DFT results

bare W(110), reaction HfCp(OMe)3 → C8H13HfO3* + H* (by C-H scission; HfCp(OMe)3 = (cyclopentadienyl)trimethoxohafnium) at a full inhibitor layer of aniline (bound by aniline → C6H6N* + ½ H2; 2.0 per nm²), 1.48 nm² cell
functional: optB88-vdW//r²SCAN+rVV10
remark: not checked against measurements
transition-state energy (relative to the separated reactants): -0.42 eV
activation barrier (from the adsorbed state): 0.76 eV
shift of the transition-state energy by the inhibitor (inhibited less uninhibited surface, each at its best site): 2.01 eV
reaction energy (from the separated reactants to the adsorbed products): -1.23 eV